Simulation summary

compound & space group & case & functional & result \\
\hline
Zn2GaO2N & Cmc21 & interstitial S & the study of a defect (r2SCAN, against HSE06's band edges) & defect's formation energy in mid-gap, under the growth that favours it 5.67 eV; interstitial's formation energy in mid-gap, from its element 3.71 eV \\
In4Sn3O12 & P-1 & Ag on In's site & the study of a defect (r2SCAN, against HSE06's band edges) & defect's formation energy in mid-gap, under the growth that favours it 2.15 eV \\
CuAu-I ordered InGaAs$_2$ & P$\bar{4}$m2 & vanadium atom occupying a gallium lattice site & the study of a defect (r2SCAN+rVV10, against HSE06's band edges) & defect's formation energy in mid-gap, under the growth that favours it 1.10 eV \\
Mg5ZnN4 & Pmmn & interstitial Cu & the study of a defect (r2SCAN, against HSE06's band edges) & defect's formation energy in mid-gap, under the growth that favours it 1.29 eV; interstitial's formation energy in mid-gap, from its element 0.91 eV \\
monoclinic CdSnSbP & Cc & germanium atom occupying an antimony lattice site & the study of a defect (r2SCAN+rVV10, against HSE06's band edges) & defect's formation energy in mid-gap, under the growth that favours it 0.68 eV \\
orthorhombic Ag$_2$GeO$_3$ & P2$_1$2$_1$2$_1$ & fluorine interstitial & the study of a defect (r2SCAN, against HSE06's band edges, with one trapped carrier's self-interaction removed) & defect's formation energy in mid-gap, under the growth that favours it 1.28 eV; interstitial's formation energy in mid-gap, from its element -1.14 eV \\
orthorhombic HoSeBr & Pmmn & nitrogen interstitial & the study of a defect (r2SCAN+rVV10, against HSE06's band edges) & defect's formation energy in mid-gap, under the growth that favours it 2.47 eV; interstitial's formation energy in mid-gap, from its element 1.44 eV \\
rhombohedral ZrSnO$_3$ & R$\bar{3}$ & hydrogen interstitial & the study of a defect (r2SCAN+rVV10, against HSE06's band edges) & defect's formation energy in mid-gap, under the growth that favours it 1.42 eV \\
Mg4Se3S & R3m & Ag on Mg's site & the study of a defect (r2SCAN+rVV10, against HSE06's band edges, with one trapped carrier's self-interaction removed) & defect's formation energy in mid-gap, under the growth that favours it 0.55 eV \\
tetragonal Cd$_3$BeS$_4$ & I$\bar{4}$2m & lead atom occupying a cadmium lattice site & the study of a defect (r2SCAN, against HSE06's band edges) & defect's formation energy in mid-gap, under the growth that favours it 0.72 eV; defect's formation energy in mid-gap on its cheapest site, under the growth that favours it 0.72 eV \\
orthorhombic Cu$_2$HgSiS$_4$ & Pmn2$_1$ & phosphorus atom occupying a sulfur lattice site & the study of a defect (r2SCAN+rVV10, against HSE06's band edges) & defect's formation energy in mid-gap, under the growth that favours it 0.80 eV \\
In$_2$Te$_5$(I) & Cc & fluorine interstitial & the study of a defect (r2SCAN+rVV10, against HSE06's band edges) & defect's formation energy in mid-gap, under the growth that favours it 0.59 eV; interstitial's formation energy in mid-gap, from its element -2.83 eV \\
rhombohedral CdAlAsSe & R3m & bismuth atom occupying a selenium lattice site & the study of a defect (r2SCAN+rVV10, against HSE06's band edges) & defect's formation energy in mid-gap, under the growth that favours it 1.79 eV \\
trigonal Ga$_2$Al$_4$O$_9$ & P$\bar{3}$c1 & hydrogen interstitial & the study of a defect (r2SCAN, against HSE06's band edges) & defect's formation energy in mid-gap, under the growth that favours it 1.55 eV \\
zinc-blende BP & F$\bar{4}$3m & ruthenium atom occupying a boron lattice site & the study of a defect (r2SCAN, against HSE06's band edges) & defect's formation energy in mid-gap, under the growth that favours it 3.23 eV \\
tetragonal Sr$_{12}$Al$_{14}$O$_{33}$ & I$\bar{4}$ & nitrogen atom occupying an oxygen lattice site & the study of a defect (r2SCAN, against HSE06's band edges, with one trapped carrier's self-interaction removed) & defect's formation energy in mid-gap, under the growth that favours it 0.98 eV \\